Crystal, Symmetry, Theory, Result
intermetallic ScRh₄ZnAl₂, "P4/mmm, no. 123", r²SCAN, states at the Fermi level per eV per atom of its element (Sc 3d) 0.11; states at the Fermi level per eV per atom of its element (Rh 4d) 0.22; states at the Fermi level per eV per atom of its element (Zn 3d) 0.012; states at the Fermi level per eV per atom of its element (Al 3p) 0.10
Ba2Pt3CuGe4, P-4m2, r²SCAN, states at the Fermi level per eV per atom of its element (Ba 5d) 0.52; states at the Fermi level per eV per atom of its element (Pt 5d) 0.31; states at the Fermi level per eV per atom of its element (Cu 3d) 0.18; states at the Fermi level per eV per atom of its element (Ge 4s) 0.048; states at the Fermi level per eV per atom of its element (Ge 4p) 0.58
tungsten silicide WSi, "P2₁3, no. 198", r²SCAN, states at the Fermi level per eV per atom of its element (W 5d) 0.86; states at the Fermi level per eV per atom of its element (Si 3p) 0.10
potassium gold oxide KAu₂O₄, "I4₁/a, no. 88", r²SCAN, states at the Fermi level per eV per atom of its element (Au 5d) 0.26; states at the Fermi level per eV per atom of its element (O 2p) 0.42